First-principles data

1. orthorhombic MgCo2O3 [Imm2]: SevenNet-0 (machine-learned potential) (remark: not the ground state) GH 28.04 GPa, VRH-averaged elastic modulus E 77.44 GPa, polycrystalline Poisson's ratio ν (Hill average) 0.381, longitudinal wave velocity of the polycrystalline aggregate 5.821 km/s, aggregate shear-wave velocity VS 2.555 km/s, θD from the mean sound velocity 372.5 K
2. MnRuAs [P-62m]: LDA DOS within ~0.2 eV of EF 0.678 states/eV per atom, spin polarization around the Fermi energy -15.26 %, largest on-site spin moment 3.280 μB
3. BaNiSTe [Pmm2]: PET-OMat-S (machine-learned potential) average volume per atom 26.2 A^3/atom
4. thiogallate-type cadmium aluminum selenide, +2.4% biaxial strain in the (001) plane, other dimensions held: PBEsol (remark: without LO-TO splitting) highest-frequency Γ mode without LO–TO splitting 357 cm^-1
5. Al6ScInN8 [R-3m], +2% biaxial strain in the (0001) plane, other dimensions held: PBE calculated Eg 1.40 eV
6. NbSnS4, 2D sheet: PBE WF 5.64 eV
7. monoclinic Li5TaO5 [C2/m], -0.8% uniaxial strain along [100]: rSCAN effective mass of electrons 0.96 m0
8. tetragonal YSc2InN4 [P4/mmm]: MACE-MPA-0 (machine-learned potential) (remark: without LO-TO splitting) highest-frequency Γ mode without LO–TO splitting 629 cm^-1